crystal, symmetry, case, functional, remark, result
Mg5PtZn4 intermetallic, No. 123, "neutral Zn vacancy (V(Zn)) (8-fold site), 40 atoms per supercell", r²SCAN, -, average outward movement of the atoms coordinating the defect site -0.082 Å; largest host-atom relaxation distance 0.190 Å
NpAu2Si2 (neptunium gold silicide), No. 139, "neutral Au-on-Si antisite defect (Au(Si)), 25 atoms per supercell", GGA-PBEsol, -, density of states within about 0.4 eV of the Fermi energy 1.490 states/eV per atom; degree of spin polarisation around EF 78.43 %; total spin magnetic moment of the cell 19.39 Bohr magnetons; largest local magnetic moment (spin contribution) 3.726 Bohr magnetons
GaAl5Sb6, R3, "Sn substituting for Ga, 1 in 4", optB88-vdW, -, calculated max. energy gap near EF 0.581 eV; calculated highest occupied to lowest unoccupied eigenvalue gap 0.000 eV
In6N3PAs2, No. 8, -, DFT-LDA, "doubtful: the k-points may have missed a band edge, or a crossing of bands", calculated highest occupied to lowest unoccupied eigenvalue gap 0.039 eV
Mg4NiCu2 intermetallic, No. 166, "neutral Cu self-interstitial (Cu(i)), 28-atom cell, chemical potentials of the pure elements", r²SCAN, -, energy of formation -0.22 eV
SrPt2In2, P-1, "Al substituting for In (4-fold site), 1 in 12", r²SCAN, -, a-axis lattice constant 4.608 Å; cell parameter along the b axis 4.858 Å; c lattice constant 10.38 Å; average bond length at the dopant site (4 nearest neighbors) 2.549 Å; change in cell volume per atom -1.100 %
Mg4IrPdIn2 intermetallic, No. 187, "(11-20)-oriented surface, 4.6 Å thick layer", HSE, -, WF 3.67 eV
Ca5Au2 intermetallic, No. 2, "Hf on the Ca site (Hf(Ca)) (3-fold site), substituted fraction x = 1/20", PET-OMat-S (machine-learned potential), -, ΔE_sub 1.56 eV
LaCoPO, P4/nmm, "(100) surface, 5.8 Å film", GGA-PBEsol, -, E_surf 1.22 J m⁻²
Mg5In intermetallic, No. 65, "neutral Mg vacancy (V(Mg)) (site 3 of 3), 36 atoms per supercell", SCAN, -, density of states within about 0.4 eV of the Fermi energy 0.433 states/eV per atom
BaMgAg, P4/nmm, "neutral Ag vacancy, 24-atom cell, from the pure elements", MACE-MPA-0 (machine-learned potential), -, energy of formation 0.99 eV
YSI, No. 59, "2D sheet, thickness of 2 layers", mTASK, -, electron affinity (EA) 2.94 eV
ZnCd4Se4S, I-4, -, PET-MAD-S 1.6 (machine-learned potential), -, cell volume per atom 26.8 Å³/atom
Sc3Rh2In3 intermetallic, No. 189, "Al on the In site (Al(In)), substituted fraction x = 1/9", r²SCAN, -, a-axis lattice constant 7.413 Å; c lattice constant 3.279 Å; average bond length at the dopant site (12 nearest neighbors) 3.050 Å; change in cell volume per atom -0.949 %
ScZr3Zn8 intermetallic, No. 156, "Ta on the Zr site (Ta(Zr)) (next to 12 Zn and 4 Zr), substituted fraction x = 1/9", r2SCAN+SOC, -, density of states within about 0.4 eV of the Fermi energy 0.844 states/eV per atom
Hf2VS4Te2, -, "Cl substituting for S (next to 1 Hf and 2 V) in a sheet, 1 in 12", HSE, doubtful: this k-mesh is coarse for a metal, WF 5.71 eV
WMo5C3 (tungsten molybdenum carbide), No. 8, "neutral W vacancy (V(W)), 36 atoms per supercell", r²SCAN, -, density of states within about 0.4 eV of the Fermi energy 0.475 states/eV per atom
CuInTe2 (copper indium telluride), No. 122, "Hf on the In site (Hf(In)), substituted fraction x = 1/8", N12, "doubtful: the moment doesn't fit the electron count, so bands are partly filled on this k-mesh", total spin magnetic moment of the cell 0.756 Bohr magnetons; largest local magnetic moment (spin contribution) 0.255 Bohr magnetons
VCr intermetallic, No. 227, "(111)-oriented surface, 6.6 Å thick layer", r2SCAN+rVV10, -, density of states within about 0.2 eV of the Fermi energy 0.957 states/eV per atom
LaPdBi2 intermetallic, No. 12, -, GGA-PBEsol, -, a-axis lattice constant 6.618 Å; cell parameter along the b axis 6.619 Å; c lattice constant 10.15 Å
Rb2RuI6 (rubidium ruthenium iodide), No. 225, "(111)-oriented surface, 19.1 Å thick layer", HSE, -, ionisation energy 6.00 eV
Hg3ZrSe2Cl6, No. 14, -, AK13, -, calculated max. energy gap near EF 3.487 eV; calculated highest occupied to lowest unoccupied eigenvalue gap 3.487 eV
Sr2RuRhO6 (strontium ruthenium rhodium oxide), No. 148, "Na on the Sr site (Na(Sr)), substituted fraction x = 1/6", HSE, doubtful, ΔE_sub 4.34 eV
BaPb3 intermetallic, No. 166, -, GGA-PBEsol, -, cell volume per atom 32.7 Å³/atom
ordered Si3.5Ge1.5C2, No. 146, -, GGA-PBEsol, -, G_VRH 101.6 GPa; VRH-averaged elastic modulus E 243.7 GPa; elastic constant C11 282.9 GPa; elastic constant C12 65.18 GPa
AsSBr, No. 11, "2D sheet, thickness of 2 layers", HSE06+D3, -, ⟨dNN⟩ 2.434 Å; separation of the outermost nuclei along the surface normal 10.09 Å; mean interlayer distance 6.493 Å
BaScAs (barium scandium arsenide), No. 129, "(101)-oriented surface, 11.9 Å thick layer", r²SCAN, -, density of states within about 0.2 eV of the Fermi energy 1.033 states/eV per atom
La6In2NF, No. 225, "Pb on the In site (Pb(In)), substituted fraction x = 1/8", r²SCAN, -, density of states within about 0.4 eV of the Fermi energy 0.729 states/eV per atom
YNb2Pd9 intermetallic, No. 139, "neutral Pd vacancy (V(Pd)) (site 4 of 4), 24 atoms per supercell", HSEsol, -, density of states within about 0.4 eV of the Fermi energy 0.333 states/eV per atom
BiSb3Te6, No. 44, "(100)-oriented surface, 8.7 Å thick layer", HSE12s, doubtful: it includes the strain energy of another functional's geometry, E_surf 0.04 J m⁻²
ordered Mg0.5Cd0.5Te, No. 31, "neutral Mg vacancy (V(Mg)), 32 atoms per supercell", r2SCAN+D4, "doubtful: the moment doesn't fit the electron count, so bands are partly filled on this k-mesh", total spin magnetic moment of the cell 1.879 Bohr magnetons; largest local magnetic moment (spin contribution) 0.255 Bohr magnetons
Ta2Zn3Al3 intermetallic, No. 47, "Ag on the Zn site (Ag(Zn)) (next to 4 Al, 4 Ta and 4 Zn), substituted fraction x = 1/12", r2SCAN+D3(BJ), -, ΔE_sub 0.36 eV